Calculated properties

gas-phase reaction WF4 + H2 → WHF3 + HF / ωB97M(2)//PBE0-D3(BJ) (remark: not checked against measurements) / heat of reaction at 298 K (ΔH, negative if exothermic) 122.0 kJ mol⁻¹
the gas-phase ligand exchange TiCl4 + Zn(C2H5)2 → Ti(C2H5)Cl3 + Zn(C2H5)Cl / ωB97M-V//ωB97X-D3(BJ) (remark: not checked against measurements) / heat of reaction ΔH at 298 K -28.4 kJ mol⁻¹ / ΔG of reaction at 100 °C and 1 bar -34.5 kJ mol⁻¹ / ΔG of reaction at 200 °C and 1 bar -36.2 kJ mol⁻¹ / ΔG of reaction at 300 °C and 1 bar -37.9 kJ mol⁻¹ / ΔG of reaction at 400 °C and 1 bar -39.7 kJ mol⁻¹
gas-phase reaction Pt(MeCp)Me3 + HF → PtMe3F + MeCpH / CCSD(T)//PBE0-D3(BJ) (remark: not checked against measurements) / heat of reaction at 298 K (ΔH, negative if exothermic) 141.5 kJ mol⁻¹
gas-phase reaction AlMe2(NEtMe) → AlHMe2 + MeN=CHMe / CCSD(T)//PBE0-D3(BJ) (remark: not checked against measurements) / heat of reaction at 298 K (ΔH, negative if exothermic) 167.9 kJ mol⁻¹
the gas-phase reaction AlH2(NEt2) → AlH2(NHEt) + C2H4 / r2SCAN-D4//PBE0-D3(BJ) (remark: not checked against measurements) / heat of reaction at 298 K (ΔH, negative if exothermic) 75.3 kJ mol⁻¹
the gas-phase reaction CH2CHNCH2 → CH2CH + CH2N / r2SCAN-D4//PBE0-D3(BJ) (remark: not checked against measurements) / ΔH$_{rxn}$ at 298 K 341.7 kJ mol⁻¹
gas-phase reaction cyclo[CH2CH2CH2CH2CH2CH2CH2CH2] → cyclo[CH2CH2CH2CH2CH2CH2CH2CH] + H / RPBE//PBE0-D3(BJ) / ΔH$_{rxn}$ at 298 K 361.4 kJ mol⁻¹
gas-phase reaction Si(CH3)3(OH) → Si(CH2)(CH3)2 + H2O / ωB97M(2)//PBE0-D3(BJ) (remark: not checked against measurements) / ΔH$_{rxn}$ at 298 K 315.4 kJ mol⁻¹
gas-phase reaction SiH3OCH(CH3)2 → SiH3OCHCH3 + CH3 / CCSD(T)//PBE0-D3(BJ) (remark: not checked against measurements) / ΔH$_{rxn}$ at 298 K 362.4 kJ mol⁻¹
gas-phase reaction Al(CH3CH2CH2CH2)(CH3)2 → Al(CH3CH2CH2CH2)(CH3) + CH3 / ωB97M(2)//PBE0-D3(BJ) (remark: not checked against measurements) / ΔH$_{rxn}$ at 298 K 353.8 kJ mol⁻¹
the gas-phase ligand exchange Rh(CH2CHCHCH2)Cp + Al(CH3)3 → Rh(CH2CHCHCH2)(CH3) + Al(CH3)2Cp / r2SCAN-D4//ωB97X-D3(BJ) (remark: not checked against measurements) / heat of reaction ΔH at 298 K 182.8 kJ mol⁻¹
gas-phase reaction AlH2(acac) → AlH(acac) + H, acac: acetylacetonate / r2SCAN+rVV10//PBE0-D3(BJ) (remark: not checked against measurements) / ΔH$_{rxn}$ at 298 K 333.0 kJ mol⁻¹
gas-phase reaction Sb(OEt)3 + HF → SbF(OEt)2 + EtOH / ωB97M-V//PBE0-D3(BJ) (remark: not checked against measurements) / heat of reaction at 298 K (ΔH, negative if exothermic) -39.1 kJ mol⁻¹ / G(products) − G(reactants) at 298 K and 1 bar -48 kJ mol⁻¹ / G(products) − G(reactants) at 500 K and 1 bar -56 kJ mol⁻¹ / G(products) − G(reactants) at 700 K and 1 bar -64 kJ mol⁻¹
gas-phase reaction Si(vinyl)Cl3 → SiHCl3 + C2H2 / PBE0-D3(BJ) (remark: not checked against measurements) / heat of reaction at 298 K (ΔH, negative if exothermic) 211.9 kJ mol⁻¹ / reaction entropy change at 298 K, 1 bar 139 J/(mol K)
gas-phase reaction GeCl3(NHMe) → GeHCl3 + HN=CH2 / r2SCAN-D4//PBE0-D3(BJ) (remark: not checked against measurements) / heat of reaction at 298 K (ΔH, negative if exothermic) 135.2 kJ mol⁻¹
the gas-phase insertion MoO2I2 + SiH2 → MoO2(SiH2I)I / PW6B95-D3(BJ)//ωB97X-D3(BJ) (remark: the same calculation in ωB97M-V missed its lab check on transition metals' reaction enthalpies; a species has a lower, rearranged form; the bond is only partly broken in the product) / heat of reaction ΔH at 298 K -199.4 kJ mol⁻¹